Computed values

HSE06-D3(BJ) on r2SCAN+rVV10 geometries predicts that a bilayer of PtSSe (Se-Pt-S from the bottom) on H-MoTe2 in AbA BaC stacking (stacking listed bottom to top, anions in uppercase, layers strained to a common in-plane lattice constant) (remark: not checked against measurements) has a change in electrostatic potential from the bottom vacuum to the top vacuum of -845.5 mV. rev-vdW-DF2 gives a bilayer of SnSSe (S-Sn-Se from the bottom) on ZrS<sub>2</sub> in AbC BaC stacking (stacking listed bottom to top, anions in uppercase, layers strained to a common in-plane lattice constant) (remark: not checked against measurements) a change in electrostatic potential from the bottom vacuum to the top vacuum of 277.2 mV, an interlayer shear frequency ω<sub>S</sub> in the rigid-layer model of 15.1 1/cm and an out-of-plane rigid-layer mode frequency of 33.7 1/cm. rev-vdW-DF2 predicts that a bilayer of ZrSSe (S-Zr-Se from the bottom) on ZrS<sub>2</sub> in AbC AcB stacking (stacking listed bottom to top, anions in uppercase, layers strained to a common in-plane lattice constant) (remark: not checked against measurements) has a change in electrostatic potential from the bottom vacuum to the top vacuum of 18.5 mV, an interlayer shear frequency ω<sub>S</sub> in the rigid-layer model of 15.3 1/cm and an out-of-plane rigid-layer mode frequency of 37.4 1/cm. rev-vdW-DF2 gives a bilayer of SnSSe (Se-Sn-S from the bottom) on PtSe2 midway between AbC AcB and AbC BaC stacking (sites lettered from the bottom, anions in capitals, strained to a common lattice) (remark: not checked against measurements) a change in electrostatic potential from the bottom vacuum to the top vacuum of -245.4 mV. HSE06-D3(BJ) on r2SCAN+rVV10 geometries predicts that a bilayer of HfSSe (S-Hf-Se from the bottom) on HfS<sub>2</sub> in AbC AcB stacking (stacking listed bottom to top, anions in uppercase, layers strained to a common in-plane lattice constant) (remark: not checked against measurements) has a change in electrostatic potential from the bottom vacuum to the top vacuum of -11.1 mV. HSE06-D3(BJ) on r2SCAN+rVV10 geometries predicts that SnSSe on SnS<sub>2</sub> with the Se plane at the interface (Se-Sn-S upward), AbC AbC stacking (stacking listed bottom to top, anions in uppercase, layers strained to a common in-plane lattice constant) (remark: not checked against measurements) has a change in electrostatic potential from the bottom vacuum to the top vacuum of -273.7 mV. HSE06-D3(BJ) on r2SCAN+rVV10 geometries predicts that a bilayer of ZrSSe (Se-Zr-S from the bottom) on GaSe midway between AbbA BcA and AbbA CaB stacking (sites lettered from the bottom, anions in capitals, strained to a common lattice) (remark: not checked against measurements) has a change in electrostatic potential from the bottom vacuum to the top vacuum of 25.8 mV. optB86b-vdW predicts that a bilayer of GaSe-type GaInSe2 (Se-In-Ga-Se from the bottom) on SnSe2 in AbC BccB stacking (sites lettered from the bottom, anions in capitals, strained to a common lattice) (remark: not checked against measurements) has a change in electrostatic potential from the bottom vacuum to the top vacuum of 305.4 mV, an interlayer shear frequency ω<sub>S</sub> in the rigid-layer model of 13.5 1/cm and an out-of-plane rigid-layer mode frequency of 25.8 1/cm. rev-vdW-DF2 gives a bilayer of α-In2Se3-type Al2Te3 (fourfold side down) in AbBcA CbBaC stacking (anion positions in capital letters, lowest atomic plane first) (remark: not checked against measurements; rough, as the gap is nearly or fully closed) a change in electrostatic potential from the bottom vacuum to the top vacuum of -2070.3 mV, an interlayer shear frequency ω<sub>S</sub> in the rigid-layer model of 12.2 1/cm and an out-of-plane rigid-layer mode frequency of 21.1 1/cm. optB86b-vdW gives the SWSe/SeWS bilayer of Janus WSSe in the AbA BcB configuration (out-of-plane pressure of 8 GPa, stacking labeled bottom to top, anions in uppercase) (remark: not checked against measurements) a change in electrostatic potential from the bottom vacuum to the top vacuum of -107.7 mV, an interlayer shear frequency ω<sub>S</sub> in the rigid-layer model of 30.5 1/cm, an out-of-plane rigid-layer mode frequency of 53.5 1/cm, a splitting between the two highest valence bands at K of 152 meV and a site-averaged interlayer electrostatic potential difference φ<sub>upper</sub> − φ<sub>lower</sub> of -102.7 mV. r2SCAN+rVV10 predicts that a bilayer of H-MoSTe (S-Mo-Te from the bottom) in AbA BcB stacking (anion positions in capital letters, lowest atomic plane first) (remark: not checked against measurements; rough, as the gap is nearly or fully closed) has a change in electrostatic potential from the bottom vacuum to the top vacuum of 2591.4 mV and a Δn<sub>e</sub> transferred from the lower to the upper layer of 13.11 ×10¹² cm⁻².